DFT results

Crystal	Space group	System	Method	Remark	Result
PbCdSn2Se4	C2/m	-1.5% biaxial strain in the (010) plane	DFT (PBEsol)	doubtful: the gap is so narrow that the bands may be crossed or inverted	calculated band gap E$_{g}$ 0.14 eV
ordered Zn$_{0.5}$Mg$_{0.5}$	#166	-	r²SCAN+D3(BJ)-ATM	doubtful	average electron speed at the Fermi level 9.141 10⁵ m/s
Ti$_{3}$NiRh$_{2}$	#123	keeping the Ti$_{3}$IrRh$_{2}$ lattice	DFT-LDA	-	calculated band gap E$_{g}$ 0.00 eV
stannite Cu$_{2}$HgSnSe$_{4}$	#121	[001]–[110] shear strain: +4.5%	PET-MAD-S 1.6+D3(BJ) (machine-learned potential)	-	wavenumber of the lowest-lying optical phonon at the Brillouin zone centre (negative if imaginary) 35.48 cm-1